r2SCAN+rVV10 run on RhCd24Hg7Te32 (space group No. 215) finished: bulk modulus = 43 GPa
r²SCAN run on Fe3ZrGe2 (space group No. 194) finished: bulk modulus = 135 GPa
r2SCAN+U run on NiSO4 (space group No. 63) finished: bulk modulus = 94 GPa
r²SCAN run on PdBe35Se36 (space group No. 8) finished: bulk modulus = 58 GPa
r²SCAN run on Be2MgN2 (space group No. 164) finished: bulk modulus = 198 GPa
r2SCAN+rVV10 run on SnAs2 (space group Pa-3) finished: bulk modulus = 66 GPa
r2SCAN+rVV10 run on 2H-CdI2 finished: bulk modulus = 19 GPa [observed: bulk modulus 18.04 GPa (CdI2 type, 298 K, isothermal, Hill average from single-crystal constants, Brillouin scattering)]
GGA-PBEsol run on ZrScN2 (space group No. 123) finished: bulk modulus = 245 GPa